Calculated properties

Within r²SCAN, a TiCu2Al/O-terminated diamond (111) Schottky junction is found to have a γ_int of -6.44 J/m².
a MgRh/Si (110) Schottky junction was studied in r²SCAN, where its γ_int equals -0.80 J/m².